r2SCAN run on Re3MoB4 (space group P-3m1) finished: shear modulus = 216 GPa, modulus of elasticity in tension = 535 GPa
r2SCAN run on Al3Zn2SiAsTe7 (space group Pm), (0 1 1)-oriented surface finished: surface energy γ = 0.42 J/m²
r2SCAN run on KTaSb2O6 (space group Pmm2) finished: shear modulus = 29 GPa, modulus of elasticity in tension = 74 GPa
HSEsol run on In4Sc2Na3K3O12 (space group C2/m) finished: cell volume per atom = 12.8 Å³/atom
r2SCAN run on Ca2Si (space group Fm-3m), temperature: 300 finished: LTC in the direction of easiest heat flow at 300 K from the phonon Boltzmann equation at the r2SCAN level = 8.94 W m⁻¹ K⁻¹, isotropic average of the lattice thermal conductivity tensor at 300 K without isotopic disorder (phonon Boltzmann equation, r2SCAN meta-GGA) = 9.16 W m⁻¹ K⁻¹, four-phonon scattering fraction for heat-carrying modes at 300 K from the Boltzmann transport equation with r2SCAN = 5.0 %, MFP below which phonons contribute 50% of κ_lat at 300 K (r²SCAN, BTE) = 38.7 nm, BTE-calculated LTC along the a axis at 300 K using r2SCAN = 8.94 W m⁻¹ K⁻¹, b-axis κ_l at T = 300 K obtained by solving the BTE with the r²SCAN functional = 8.94 W m⁻¹ K⁻¹
strained cells' levels (r²SCAN, without spin-orbit coupling) run on Sn2NaRbSb2 (space group P3m1), temperature: 600, bands: hse06, carriers: electrons, doping: 19 finished: deformation potential constant E_1 for electrons = 1.6 eV
r2SCAN run on Y2AlTeSeBr3Cl2 (space group C2) finished: theoretical band gap = 3.11 eV
r²SCAN+U run on CrMg3Li6Ge2O12 (space group P1) (remark: the magnetic order is undecided) finished: magnetization M = 0.08 μ_B/atom
r²SCAN+rVV10 run on TlAs2O6 (space group P-31m) finished: shear modulus = 53 GPa, modulus of elasticity in tension = 139 GPa
r2SCAN run on CaO2 (space group P42/mnm) finished: formation enthalpy = -2.02 eV/atom; vs observed: CaO2 (I4/mmm): formation enthalpy = -157.5 kcal/mol
r2SCAN run on CrB-type YGe, spin-orbit: if heavy finished: intrinsic (phonon-limited) resistivity along the easy transport direction at 300 K = 13.93 μΩ-cm, ρ_max/ρ_min over crystal directions = 6.70, phonon-limited resistivity at 77 K from the Ziman formula (r2SCAN, including any spin-orbit correction) = 4.37 μΩ-cm, r2SCAN phonon-limited temperature coefficient of resistivity α at 300 K with any correction for spin-orbit coupling = 0.360 % per K, r2SCAN Drude scattering time τ of electrons at 300 K, including any SOC correction = 11.6 fs, Drude plasma energy at the r2SCAN level, with any correction for the spin-orbit interaction = 3.86 eV
r2SCAN run on Ag4Li (space group I4/mmm) finished: formation enthalpy = -0.06 eV/atom